Simulation summary

formula, symmetry, theory, result
BaAu₂H, P6̄m2, r2SCAN, ρ_ph(300 K) along the best-conducting direction (r2SCAN) 14.72 μΩ·cm; ρ_max/ρ_min over crystal directions in r2SCAN 7.94; r2SCAN electron-phonon resistivity at 77 K in the Ziman approximation 4.60 μΩ·cm; r2SCAN phonon-limited TCR at 300 K 0.36 % per K; Drude relaxation time at 300 K (r2SCAN) 20.2 fs; plasma energy ħω_p (r2SCAN) 3.42 eV
LiCa₂Pt₂, Immm, r2SCAN, ρ_ph(300 K) along the best-conducting direction (r2SCAN) 4.89 μΩ·cm; ρ_max/ρ_min over crystal directions in r2SCAN 2.48; r2SCAN electron-phonon resistivity at 77 K in the Ziman approximation 1.46 μΩ·cm; r2SCAN phonon-limited TCR at 300 K 0.36 % per K; Drude relaxation time at 300 K 25.5 fs; plasma energy ħω_p (r2SCAN) 4.92 eV
YTaC2, R-3m, r2SCAN, ρ_ph(300 K) along the best-conducting direction (r2SCAN) 30.63 μΩ·cm; ρ_max/ρ_min over crystal directions in r2SCAN 1.34; r2SCAN electron-phonon resistivity at 77 K in the Ziman approximation 5.21 μΩ·cm; temperature coefficient of the phonon-limited resistivity at 300 K 0.42 % per K; Drude relaxation time at 300 K (r2SCAN) 11.8 fs; plasma energy ħω_p (r2SCAN) 3.36 eV
TaGeAs, P4/nmm, r2SCAN, ρ_ph(300 K) along the best-conducting direction (r2SCAN) 42.60 μΩ·cm
Ti₅Si₃O, P6₃/mcm, r2SCAN, ρ_ph(300 K) along the best-conducting direction (r2SCAN) 28.56 μΩ·cm; ρ_max/ρ_min over crystal directions in r2SCAN 2.77; r2SCAN electron-phonon resistivity at 77 K in the Ziman approximation 4.26 μΩ·cm; r2SCAN phonon-limited TCR at 300 K 0.411 % per K; Drude relaxation time at 300 K (r2SCAN) 14.3 fs; plasma energy ħω_p (r2SCAN) 2.63 eV
NiSi₂P₃, Imm2, r2SCAN, ρ_ph(300 K) along the best-conducting direction (r2SCAN) 22.02 μΩ·cm; ρ_max/ρ_min over crystal directions in r2SCAN 2.37; r2SCAN electron-phonon resistivity at 77 K in the Ziman approximation 5.08 μΩ·cm; temperature coefficient of the phonon-limited resistivity at 300 K 0.39 % per K; Drude relaxation time at 300 K (r2SCAN) 20.6 fs; plasma energy ħω_p (r2SCAN) 2.63 eV
Ca2Pd2Al, Immm, r2SCAN, ρ_ph(300 K) along the best-conducting direction (r2SCAN) 6.49 μΩ·cm; ρ_max/ρ_min over crystal directions in r2SCAN 5.99; r2SCAN electron-phonon resistivity at 77 K in the Ziman approximation 2.16 μΩ·cm; r2SCAN phonon-limited TCR at 300 K 0.36 % per K; Drude relaxation time at 300 K (r2SCAN) 18.9 fs; plasma energy ħω_p (r2SCAN) 4.46 eV
Y₃AlO, Pm3̄m, r2SCAN, ρ_ph(300 K) along the best-conducting direction (r2SCAN) 31.24 μΩ·cm
MgTiRh₂, Fm3̄m, r2SCAN, ρ_ph(300 K) along the best-conducting direction (r2SCAN) 13.65 μΩ·cm; ρ_max/ρ_min over crystal directions in r2SCAN 1; r2SCAN electron-phonon resistivity at 77 K in the Ziman approximation 1.81 μΩ·cm; r2SCAN phonon-limited TCR at 300 K 0.375 % per K; Drude relaxation time at 300 K (r2SCAN) 71.4 fs; plasma energy ħω_p (r2SCAN) 2.24 eV
LiMgNiIn, F-43m, r2SCAN, ρ_ph(300 K) along the best-conducting direction (r2SCAN) 5.65 μΩ·cm; ρ_max/ρ_min over crystal directions in r2SCAN 1; r2SCAN electron-phonon resistivity at 77 K in the Ziman approximation 0.85 μΩ·cm; r2SCAN phonon-limited TCR at 300 K 0.372 % per K; Drude relaxation time at 300 K (r2SCAN) 18.4 fs; plasma energy ħω_p (r2SCAN) 6.86 eV
LiCuAl2, Fm-3m, r2SCAN, ρ_ph(300 K) along the best-conducting direction (r2SCAN) 9.01 μΩ·cm; ρ_max/ρ_min over crystal directions in r2SCAN 1; r2SCAN electron-phonon resistivity at 77 K in the Ziman approximation 1.31 μΩ·cm; r2SCAN phonon-limited TCR at 300 K 0.376 % per K; Drude relaxation time at 300 K (r2SCAN) 16.1 fs; plasma energy ħω_p (r2SCAN) 5.81 eV
PaGe, Fm-3m, r2SCAN, ρ_ph(300 K) along the best-conducting direction (r2SCAN) 18.92 μΩ·cm; ρ_max/ρ_min over crystal directions in r2SCAN 1; r2SCAN electron-phonon resistivity at 77 K in the Ziman approximation 3.37 μΩ·cm; r2SCAN phonon-limited TCR at 300 K 0.35 % per K; Drude relaxation time at 300 K (r2SCAN) 23.4 fs; plasma energy ħω_p (r2SCAN) 3.33 eV
SrCoSi, P4/nmm, r2SCAN, ρ_ph(300 K) along the best-conducting direction (r2SCAN) 15.28 μΩ·cm; ρ_max/ρ_min over crystal directions in r2SCAN 1.31; r2SCAN electron-phonon resistivity at 77 K in the Ziman approximation 2.50 μΩ·cm; r2SCAN phonon-limited TCR at 300 K 0.38 % per K; Drude relaxation time at 300 K (r2SCAN) 25.0 fs; plasma energy ħω_p (r2SCAN) 3.29 eV
HfBeSi, P6₃/mmc, r2SCAN, ρ_ph(300 K) along the best-conducting direction (r2SCAN) 12.53 μΩ·cm; ρ_max/ρ_min over crystal directions in r2SCAN 1.07; r2SCAN electron-phonon resistivity at 77 K in the Ziman approximation 1.49 μΩ·cm; r2SCAN phonon-limited TCR at 300 K 0.42 % per K; Drude relaxation time at 300 K (r2SCAN) 47.4 fs; plasma energy ħω_p (r2SCAN) 2.81 eV
La₂ON, R3̄m, r2SCAN, ρ_ph(300 K) along the best-conducting direction (r2SCAN) 18.60 μΩ·cm; ρ_max/ρ_min over crystal directions in r2SCAN 1.02; r2SCAN electron-phonon resistivity at 77 K in the Ziman approximation 1.82 μΩ·cm; temperature coefficient of the phonon-limited resistivity at 300 K 0.40 % per K; Drude relaxation time at 300 K (r2SCAN) 9.5 fs; plasma energy ħω_p (r2SCAN) 5.23 eV
SrCuAsN, P4/nmm, r2SCAN, ρ_ph(300 K) along the best-conducting direction (r2SCAN) 13.27 μΩ·cm; ρ_max/ρ_min over crystal directions in r2SCAN 13.49; r2SCAN electron-phonon resistivity at 77 K in the Ziman approximation 2.82 μΩ·cm; temperature coefficient of the phonon-limited resistivity at 300 K 0.38 % per K; Drude relaxation time at 300 K (r2SCAN) 16.6 fs; plasma energy ħω_p (r2SCAN) 3.92 eV
MgPd₂Ga, Fm3̄m, r2SCAN, ρ_ph(300 K) along the best-conducting direction (r2SCAN) 9.34 μΩ·cm; ρ_max/ρ_min over crystal directions in r2SCAN 1; electron-phonon resistivity at 77 K in the Ziman approximation 1.95 μΩ·cm; r2SCAN phonon-limited TCR at 300 K 0.35 % per K; Drude relaxation time at 300 K (r2SCAN) 8.6 fs; plasma energy ħω_p (r2SCAN) 7.80 eV
Y2AsTe, R-3m, r2SCAN, ρ_ph(300 K) along the best-conducting direction (r2SCAN) 21.48 μΩ·cm; ρ_max/ρ_min over crystal directions in r2SCAN 1.85; r2SCAN electron-phonon resistivity at 77 K in the Ziman approximation 4.23 μΩ·cm; r2SCAN phonon-limited TCR at 300 K 0.356 % per K; Drude relaxation time at 300 K (r2SCAN) 12.0 fs; plasma energy ħω_p (r2SCAN) 4.00 eV
CaMgPd, P6̄2m, r2SCAN, ρ_ph(300 K) along the best-conducting direction (r2SCAN) 9.08 μΩ·cm; ρ_max/ρ_min over crystal directions in r2SCAN 1.15; r2SCAN electron-phonon resistivity at 77 K in the Ziman approximation 1.62 μΩ·cm; r2SCAN phonon-limited TCR at 300 K 0.36 % per K; Drude relaxation time at 300 K 26.7 fs; plasma energy ħω_p (r2SCAN) 4.40 eV
CoNiSiP, Pmc2₁, r2SCAN, ρ_ph(300 K) along the best-conducting direction (r2SCAN) 13.62 μΩ·cm; ρ_max/ρ_min over crystal directions in r2SCAN 2.84; electron-phonon resistivity at 77 K in the Ziman approximation 2.03 μΩ·cm; r2SCAN phonon-limited TCR at 300 K 0.396 % per K; Drude relaxation time at 300 K (r2SCAN) 15.4 fs; plasma energy ħω_p (r2SCAN) 4.01 eV
LiPdAl₂, Fm3̄m, r2SCAN, ρ_ph(300 K) along the best-conducting direction (r2SCAN) 5.79 μΩ·cm; ρ_max/ρ_min over crystal directions in r2SCAN 1; r2SCAN electron-phonon resistivity at 77 K in the Ziman approximation 0.69 μΩ·cm; temperature coefficient of the phonon-limited resistivity at 300 K 0.394 % per K; Drude relaxation time at 300 K (r2SCAN) 16.0 fs; plasma energy ħω_p (r2SCAN) 7.27 eV
rock-salt ScSb, Fm-3m, r2SCAN, ρ_ph(300 K) along the best-conducting direction (r2SCAN) 16.82 μΩ·cm
ZrSiSe (zirconium silicon selenide), P4/nmm, r2SCAN, ρ_ph(300 K) along the best-conducting direction (r2SCAN) 16.06 μΩ·cm; ρ_max/ρ_min over crystal directions in r2SCAN 3.72; r2SCAN electron-phonon resistivity at 77 K in the Ziman approximation 2.11 μΩ·cm; r2SCAN phonon-limited TCR at 300 K 0.40 % per K; Drude relaxation time at 300 K (r2SCAN) 55.1 fs; plasma energy ħω_p (r2SCAN) 2.05 eV
ScTaC₂, R3̄m, r2SCAN, ρ_ph(300 K) along the best-conducting direction (r2SCAN) 17.91 μΩ·cm; ρ_max/ρ_min over crystal directions in r2SCAN 1.03; r2SCAN electron-phonon resistivity at 77 K in the Ziman approximation 1.74 μΩ·cm; temperature coefficient of the phonon-limited resistivity at 300 K 0.48 % per K; Drude relaxation time at 300 K (r2SCAN) 19.7 fs; plasma energy ħω_p (r2SCAN) 3.71 eV
CaBeSi, P6̄m2, r2SCAN, ρ_ph(300 K) along the best-conducting direction (r2SCAN) 29.34 μΩ·cm; ρ_max/ρ_min over crystal directions in r2SCAN 1.77; r2SCAN electron-phonon resistivity at 77 K in the Ziman approximation 3.05 μΩ·cm; r2SCAN phonon-limited TCR at 300 K 0.43 % per K; Drude relaxation time at 300 K (r2SCAN) 12.4 fs; plasma energy ħω_p (r2SCAN) 3.39 eV
Zr2AsTe, P63/mmc, r2SCAN, ρ_ph(300 K) along the best-conducting direction (r2SCAN) 33.03 μΩ·cm; ρ_max/ρ_min over crystal directions in r2SCAN 2.14; r2SCAN electron-phonon resistivity at 77 K in the Ziman approximation 7.35 μΩ·cm; r2SCAN phonon-limited TCR at 300 K 0.35 % per K; Drude relaxation time at 300 K (r2SCAN) 8.1 fs; plasma energy ħω_p (r2SCAN) 3.87 eV
Pd₂CuZn, Fm3̄m, r2SCAN, ρ_ph(300 K) along the best-conducting direction (r2SCAN) 2.70 μΩ·cm; ρ_max/ρ_min over crystal directions in r2SCAN 1; r2SCAN electron-phonon resistivity at 77 K in the Ziman approximation 0.47 μΩ·cm; r2SCAN phonon-limited TCR at 300 K 0.355 % per K; Drude relaxation time at 300 K (r2SCAN) 52.7 fs; plasma energy ħω_p (r2SCAN) 5.86 eV
Li₂PdGe, F4̄3m, r2SCAN, ρ_ph(300 K) along the best-conducting direction (r2SCAN) 10.51 μΩ·cm; ρ_max/ρ_min over crystal directions in r2SCAN 1; r2SCAN electron-phonon resistivity at 77 K in the Ziman approximation 1.80 μΩ·cm; r2SCAN phonon-limited TCR at 300 K 0.37 % per K; Drude relaxation time at 300 K (r2SCAN) 8.4 fs; plasma energy ħω_p (r2SCAN) 7.46 eV
ZrRu3C, Pm-3m, r2SCAN, ρ_ph(300 K) along the best-conducting direction (r2SCAN) 11.53 μΩ·cm; ρ_max/ρ_min over crystal directions in r2SCAN 1; r2SCAN electron-phonon resistivity at 77 K in the Ziman approximation 1.35 μΩ·cm; r2SCAN phonon-limited TCR at 300 K 0.38 % per K; Drude relaxation time at 300 K (r2SCAN) 24.2 fs; plasma energy ħω_p (r2SCAN) 4.18 eV
Ru3OsSi4, Im-3m, r2SCAN, ρ_ph(300 K) along the best-conducting direction (r2SCAN) 3.97 μΩ·cm; ρ_max/ρ_min over crystal directions in r2SCAN 1; electron-phonon resistivity at 77 K in the Ziman approximation 0.57 μΩ·cm; r2SCAN phonon-limited TCR at 300 K 0.38 % per K; Drude relaxation time at 300 K (r2SCAN) 31.7 fs; plasma energy ħω_p (r2SCAN) 6.23 eV
L10 PtZn, -, r2SCAN, ρ_ph(300 K) along the best-conducting direction (r2SCAN) 2.46 μΩ·cm; ρ_max/ρ_min over crystal directions in r2SCAN 1.49; r2SCAN electron-phonon resistivity at 77 K in the Ziman approximation 0.60 μΩ·cm; r2SCAN phonon-limited TCR at 300 K 0.35 % per K; Drude relaxation time at 300 K 26.8 fs; plasma energy ħω_p (r2SCAN) 7.61 eV
LaZn₅, P6/mmm, r2SCAN, ρ_ph(300 K) along the best-conducting direction (r2SCAN) 22.21 μΩ·cm; ρ_max/ρ_min over crystal directions in r2SCAN 1.75; r2SCAN electron-phonon resistivity at 77 K in the Ziman approximation 6.13 μΩ·cm; r2SCAN phonon-limited TCR at 300 K 0.35 % per K; Drude relaxation time at 300 K (r2SCAN) 8.5 fs; plasma energy ħω_p (r2SCAN) 4.32 eV